- C15 CaPt2: r²SCAN+rVV10 net magnetic moment μ 0.00 μB per atom
- V2Si4O11 (P-1): r²SCAN+U (remark: the magnetic order is undecided) net magnetic moment μ 0.00 μB per atom
- V2IrB2 (Pnnm): PBEsol net magnetic moment μ 0.00 μB per atom
- Er3Cu4Ge4 (Immm): r2SCAN (remark: 4f moments left out) net magnetic moment μ 0.00 μB per atom
- Sb(BF4)F4 (Cmcm): r2SCAN net magnetic moment μ 0.00 μB per atom
- Li5InSe4 (P2_1/m): r2SCAN net magnetic moment μ 0.00 μB per atom
- Sr24W7TeO48 (P-1): r²SCANh net magnetic moment μ 0.00 μB per atom
- Ba2Ag2Te3 (C2/m): r2SCAN net magnetic moment μ 0.00 μB per atom
- RbZn4P3 (P4/mmm): r2SCAN net magnetic moment μ 0.00 μB per atom
- HfZr2N4 (Cmcm): r2SCAN net magnetic moment μ 0.00 μB per atom
- Ag2MgSiS4 (I-42m): HSE06 net magnetic moment μ 0.00 μB per atom
- SrZn2As2 (Pnma): r²SCAN+rVV10 net magnetic moment μ 0.00 μB per atom